First-principles data

formula  system  method  remark  electromechanical coupling coefficient k_t² [%]
wurtzite GaN with 12.5% Li and 12.5% Ta on the cation sublattice  zero pressure, one Ga36Li6Ta6N48 SQS  HSE06  not checked against measurements; functionals disagree widely  0.4
indium-doped wurtzite AlN (16.7% of cation sites)  (0001) layer biaxially strained by +1%, one Al40In8N48 quasirandom cell, no configurational averaging  LDA  the same calculation in r2SCAN+rVV10 missed its lab check  8.2
germanium-doped wurtzite AlN (18.8% of the cation sites) with 6.25% compensating cation vacancies  zero pressure, one Al36Ge9N48 SQS  r²SCAN  the same calculation in r2SCAN+rVV10 missed its lab check  6.1
wurtzite Al0.67Sc0.33N with 8.33% Ca and 8.33% Hf on the cation sublattice  zero pressure, one Al24Sc16Hf4Ca4N48 SQS  HSE06  the same calculation in r2SCAN+rVV10 missed its lab check; functionals disagree widely  33.1